Calculated properties

free-standing Hf₀.₅Zr₀.₅O₂ slab (parent phase: polar orthorhombic Pca21, orientation: (001), cation layers: 6), polar axis c, Hf and Zr in alternate planes, 1×2 cell, with 2 × (OH⁻ added on the positive face and H⁺ added on the negative face), doped with 1 La for Hf and 1 F for O per 53 Å² cell, dopants in the outermost cation layer at the polarization's positive face
functional: r2SCAN+rVV10
remark: this method missed its lab check; includes a lasting rearrangement of the host with the dopants in the middle; includes a rearrangement of a face with the dopants in the middle
relative energy of La at this site vs. the film center (negative if more stable here): -1.573 eV per La